DFT-r2SCAN gives La2NiAu3Al4 in P-4m2 an abs. cross section per particle volume (small sphere in water, 400–700 nm) of 22 μm²/μm³ and an abs. cross section per particle volume (small sphere in water, 700–1350 nm) of 6.7 μm²/μm³.
DFT-r2SCAN gives the Cu-Ag-Au compound Cu5AgAu2 in No. 55 an abs. cross section per particle volume (small sphere in water, 400–700 nm) of 29 μm²/μm³ and an abs. cross section per particle volume (small sphere in water, 700–1350 nm) of 1.2 μm²/μm³.